DFT results

formula	symmetry	system	method	remark	result
beryllium and zirconium co-doped zinc blende GaN, 25 at.% Be and 25 at.% Zr on the cation sublattice	-	σ = 0, single SQS configuration, Ga24Be12Zr12N48	r²SCAN+rVV10	not checked against measurements	lattice constant a 4.495 Å
zinc-blende ZnSe	F-43m	interstitial Mn, with the pure elements as reservoirs	r²SCAN with HSE06 band edges	a lower state may be missing; not checked against measurements	defect formation energy at mid-gap 1.03 eV; favoured charge state with the Fermi energy at the middle of the band gap 2 e
tetragonal (P42/nmc) HfO2:La,F with La at a cation-site fraction of 12.5% and F at an anion-site fraction of 6.25%	-	σ = 0, single SQS configuration, Hf28La4O60F4	r²SCAN+rVV10	the tetragonal cell is distorted, and is tetragonal only on average	mass density ρ 9.851 g/cm^3; ω_eff of the polar phonons 252 cm⁻¹
reaction Al(C2H5)(dmap)* → Al(dmap)* + C2H5* on Al-terminated Ni2Al3(10-11)	-	dmap: 1-dimethylamino-2-propoxide	RPBE//rev-vdW-DF2	-	activation energy from the adsorbed reactant 0.88 eV
the reaction CH2C* → CHC* + H* on Al/Cu-terminated θ-CuAl2(101)	-	-	harmonic transition-state theory on rev-vdW-DF2	this method missed its lab check on barriers	log10 k_b (s⁻¹ per site, unit coverages) at 300 °C 6.6
Si2H6(ads) → SiH3SiH2(ads) + H(ads) on HfSi(210) (Si termination, b < c < a setting)	-	-	RPBE//rev-vdW-DF2	an adsorbate has partly split	activation energy from the adsorbed reactant 0.50 eV
bixbyite In2O3	-	Si interstitial, charge state +4, free-carrier scattering neglected	r²SCAN + T-matrix and Boltzmann transport	this method missed its lab check on dopants that give free carriers; the defect's scattering is probably a little low	lattice thermal conductivity κ_L (300 K, 1e17 defects/cm³) 13.4 W/mK; phonon thermal conductivity at room temperature and a defect density of 1 × 10¹⁸ cm⁻³ 13.3 W/mK; κ_lat(300 K) at a defect concentration of 1×10¹⁹ cm⁻³ 12.4 W/mK; k_ph (300 K, defect conc. 1e20 cm⁻³) 8.52 W/mK
hydroxylated m-HfO2(-111) surface (OH coverage: 2.3 nm⁻² terminal, 2.3 nm⁻² bridging)	-	band of the O-H stretch of hydrogen-bonded OH bonded to two Hf (the higher in wavenumber of 2 such; one mode per cell) at the reacting site after the step O-H* + SiCl4 → O-SiCl3* + HCl, 1.3 nm² surface cell	rev-vdW-DF2	not checked against measurements; the product may have lower forms	infrared intensity I_⊥ (per cell, field perpendicular to the surface plane) 40 km/mol
hydroxylated α-Al2O3(0001), with 15.3 bridging OH per nm²	-	Cl atom (bonded to Al; accepting an H bond from O; Cl-Al 2.19 Å; one of 3 alike) of intact adsorbed Al2Cl6, coverage 0.73 per nm²	HSE06 ΔSCF on r²SCAN+rVV10 geometries	its lab check passed, but had no case like this; partly dissociated, with a bond stretched by over 18%	E_B(Cl 2p3/2) (adsorbate-free surface E_vac = 0, calibrated to one experimental line) 202.10 eV
O vacancy plus F close to the interface between orthorhombic-phase Hf0.5Zr0.5O2(100) and amorphous SiO2	-	depth into orthorhombic Hf0.5Zr0.5O2 from interface 1: 1.8 Å	HISS	one site in one model; the defect moves or rebonds away from this site; not checked against measurements	binding energy (positive if bound) relative to a free F atom (Fermi level at the VBM of orthorhombic Hf0.5Zr0.5O2) 0.41 eV; binding energy (positive if bound) relative to a free F atom (Fermi level at mid-gap of orthorhombic Hf0.5Zr0.5O2) 3.63 eV
clean Mo(110)	-	band of the rock of CH2 bonded to two Mo and O (mixed with the twist of CH2 bonded to two Mo and O; one mode per cell) at the reacting site after the step OMe* → H2C=O* + H* (earlier: OMe is adsorbed alone), 1.1 nm² surface cell	GGA-PBEsol	not checked against measurements; the product may have lower forms	infrared intensity I_⊥ (per cell, field perpendicular to the surface plane) 0.0 km/mol
Pca2₁ HfO2 with 6.25% Er on cation sites, compensated by vacancies on 1.56% of O sites	-	Hf30Er2O63 SQS (one configuration), (001) film strained biaxially by +2%, collective polarization reversal, anions crossing the cation planes, Pbcm-mediated	r²SCAN+rVV10	4f levels left out	saddle-point volume per cation site 33.30 Å^3; theoretical energy gap (at the transition state) 3.52 eV
hydroxylated rutile SnO2(110), with 4.7 terminal OH and 4.7 bridging OH per nm²	-	ordered monolayer of the silanetriol C6H8O3Si (O-H* + R-Si(OH)3 → O-Si(OH)2R* + H2O, R = phenyl), 4.66 molecules per nm², 2 per cell	rev-vdW-DF2	not checked against measurements; sensitive to the slab's thickness; the silanes aren't cross-linked; includes a rearrangement of the surface	reaction energy per molecule relative to the uncoated surface and gas-phase molecules (negative = favorable) -0.43 eV; energy change per unit area on reaction of the gas with the uncoated surface (negative if energy is released) -2.0 eV/nm²
amorphous In-Zn oxide (In:Zn = 2:1)	-	O atom (neighbours Zn at 1.97 Å (which has 4 O), Zn at 1.98 Å (4 O), In at 2.06 Å (4 O), In at 2.35 Å (6 O)), defect-free, quenched sample 5	HSE06 ΔSCF on r²SCAN geometries	not checked against measurements; a learned potential made the glass	O 1s core-level binding energy shift relative to the O average in the defect-free film 0.27 eV
hexagonal La2O3	P-3m1	C on La's site, net spin 0 μB at charge +1 and 1 μB at charge 0	HISS	one charge is never the lowest (negative U); this method missed its lab check	(+1/0) donor level above the valence band 5.37 eV; donor ionization energy (+1/0) 0.52 eV
the aqueous cleavage of the Mo-O bond of MoO2(OH)-OMoO2OH (a cluster model of MoO3) by HF with H3O⁺	-	3 further explicit waters, etchant at 1 mol/L, its parts already together, a path on which the metal first binds the new group	ωB97M-V/C-PCM//B3LYP-D4	this method missed its lab check; no saddle was found, so a constrained structure stands in for it; includes the metal's uptake of water; the metal may hold too few waters; forms with a further bridge, which can be much lower, were left out	free energy of the third transition state (Mo-O bond breaking) with respect to the isolated reactants at 25 °C -5.1 kJ/mol